First-principles data

At the vdW-DF2 level, GaCl3 adsorbed on the bare (0001) facet of Ru (coverage 0.99 × 10¹⁴ cm⁻², molecular state) (remark: at best metastable, as a reacted form is lower in r2SCAN+rVV10) shows a shortest Ga_ads–Ru_surf bond distance of 2.67 Å.